Computed values

Crystal  Space group  Theory  E_f [eV per atom]
C12H9FOS2  P2_1, no. 4  r2SCAN+rVV10  -0.13